Simulation summary

With r2SCAN+rVV10 shifted to the HSE06 gap, we obtain for SnSc2Tl2Se6 (C2/m) a calculated E_onset − Eg of 0.76 eV, a photon energy hν at the 10 per micron onset of direct absorption of 1.99 eV, a direct contribution to the absorption coefficient at 589 nm of 11 per μm and an ideal solar cell efficiency η (thickness L = 0.5 μm, direct absorption) of 11.8 %. Calculations on Ba2EuCmO6 (Fm-3m) with r²SCAN yield a calculated Eg (direct) of 0.24 eV. Calculations on YZrSbO6 (P-31c) with r²SCAN yield a shear modulus G of 73.0 GPa, a Young's modulus of 189 GPa, a Poisson coefficient of 0.29, a crystallographic density Dx of 5.52 g/cc, a bulk modulus of elasticity of 145 GPa and a universal elastic anisotropy index of 0.50. Calculations on UAg3Ca2Se6 (C2/m) with r2SCAN+rVV10 yield a distance between the nearest silver and selenium atoms of 2.76 Å, a distance between the nearest uranium and selenium atoms of 2.76 Å and a distance between the nearest calcium and selenium atoms of 2.90 Å. With r²SCAN, we obtain for LaYInGa (P4mm) a mean La Bader volume of 25.5 Å³, a mean Y Bader volume of 17.9 Å³, a mean In Bader volume of 33.7 Å³ and a mean Ga Bader volume of 29.6 Å³. Calculations on Ir4Ca2Ge3Sb (P-4m2) with r²SCAN yield a volume of 18.8 Å³ per atom. With r²SCAN, we obtain for Zr3NiRhPdAl3 (P-6) a spectral position of the reflectivity minimum of 670 nm and a dip reflectance of 56 %. Calculations on Pt12RuNi3 (P4/mmm) with r²SCAN yield a ρλ figure of merit along the worst transport axis of 11.4 ×10⁻¹⁶ Ω m² and a current spin polarisation P of 18 %. Calculations on GaHTe (Cm) with r2SCAN+rVV10 yield an in-plane effective electron mass m*e,∥ of 0.27 mₑ, a density-of-states mass of conduction electrons of 0.93 mₑ, a conduction band effective density of states Nc at room temperature of 2.3e+19 cm^-3, an energy separation to the next conduction band of 0.42 eV, a hole effective mass of 2.0 mₑ and an in-plane mh* of 2.2 mₑ. Calculations on Co2Ni3Pt4 (C2/m) with r²SCAN yield a plasma frequency ωp of 5.51 eV, a √⟨v_F²⟩ of 4.44 ×10⁵ m/s, a λ × ρ0 of 9.45 ×10⁻¹⁶ Ω m², a min. plasma freq. of 4.41 eV, a largest intraband plasma frequency of 6.62 eV and a product of resistivity and electron mean free path along the most favourable axis of 6.12 ×10⁻¹⁶ Ω m². With r²SCAN, we obtain for Bi4CaBaO8 (R3m) a convex hull distance ΔE_hull of 129 meV/atom, a cohesive energy of 4.29 eV per atom, a crystallographic density Dx of 7.39 g/cc and a formation energy per atom including spin-orbit coupling of -1.595 eV per atom. Calculations on SnHfEuRaO6 (F-43m) with r²SCAN yield a Vzz at the Ra nucleus of 0.00 ×10²¹ V/m², a Vzz at the Eu nucleus of 0.00 ×10²¹ V/m², a Vzz at the Hf nucleus of 0.00 ×10²¹ V/m², a Vzz at the Sn nucleus of 0.00 ×10²¹ V/m², a Vzz at the O nucleus of 4.94 ×10²¹ V/m² and an oxygen electric field gradient (EFG) asymmetry parameter of 0.56.